amorphous Ge43Se20Te20S17 by DFT-r2SCAN (remark: a learned potential made the glass) -> static relative permittivity 17.723
HfLaZrOxNy glass (Hf:La:Zr = 39:35:26, O:N = 57:43) by DFT-r2SCAN (remark: a learned potential made the glass) -> static relative permittivity 26.211
amorphous Al77Ge13B10 oxide by DFT-r2SCAN (remark: a learned potential made the glass) -> static relative permittivity 9.275
amorphous Ge19In16As5Se60 by DFT-r2SCAN (remark: a learned potential made the glass) -> static relative permittivity 13.979
Hf0.92Te0.08O2 glass by DFT-r2SCAN (remark: a learned potential made the glass) -> static relative permittivity 18.847
Hf0.63Zn0.37O1.63 glass by DFT-r2SCAN (remark: a learned potential made the glass) -> static relative permittivity 17.408
SiAlOxNy glass (Si:Al = 71:29, O:N = 60:40) by DFT-r2SCAN (remark: a learned potential made the glass) -> static relative permittivity 6.397
HfAlOxNy glass (Hf:Al = 68:32, O:N = 85:15) by DFT-r2SCAN (remark: a learned potential made the glass) -> static relative permittivity 17.681
Ta0.47Ti0.35La0.18O2.145 glass by DFT-r2SCAN (remark: a learned potential made the glass) -> static relative permittivity 22.151
In0.63Sn0.2Ga0.17O1.6 glass by DFT-r2SCAN (remark: a learned potential made the glass) -> static relative permittivity 15.892
B0.69Mg0.31O1.345 glass by DFT-r2SCAN (remark: a learned potential made the glass) -> static relative permittivity 5.566
SiCaZrOxNy glass (Si:Ca:Zr = 68:25:7, O:N = 95:5) by DFT-r2SCAN (remark: a learned potential made the glass) -> static relative permittivity 6.925
Hf0.52La0.48O1.76 glass by DFT-r2SCAN (remark: a learned potential made the glass) -> static relative permittivity 21.273
Zn0.79Al0.21O1.105 glass by DFT-r2SCAN (remark: a learned potential made the glass) -> static relative permittivity 10.937
amorphous Ge51Ta49 oxide by DFT-r2SCAN (remark: a learned potential made the glass) -> static relative permittivity 11.084
Al0.94Y0.06O1.5 glass by DFT-r2SCAN (remark: a learned potential made the glass) -> static relative permittivity 9.571
Ti0.54Ba0.24Nb0.22O1.87 glass by DFT-r2SCAN (remark: a learned potential made the glass) -> static relative permittivity 21.616
HfSiAlOxNy glass (Hf:Si:Al = 66:21:13, O:N = 90:10) by DFT-r2SCAN (remark: a learned potential made the glass) -> static relative permittivity 15.429
amorphous Hf58Ta31Nb11 oxide by DFT-r2SCAN (remark: a learned potential made the glass) -> static relative permittivity 18.771
Zr0.56Nb0.26Hf0.18O2.13 glass by DFT-r2SCAN (remark: a learned potential made the glass) -> static relative permittivity 22.935
Ti0.52Si0.3La0.18O1.91 glass by DFT-r2SCAN (remark: a learned potential made the glass) -> static relative permittivity 18.097
In0.11Ge0.19Se0.7 glass by DFT-r2SCAN (remark: a learned potential made the glass) -> static relative permittivity 11.117
amorphous Hf55Ti45 oxide by DFT-r2SCAN (remark: a learned potential made the glass) -> static relative permittivity 23.250
Si–C glass (62 at.% Si and 38 at.% C, mass density 2.555 g cm⁻³) by DFT-r2SCAN (remark: a learned potential made the glass) -> static relative permittivity 15.059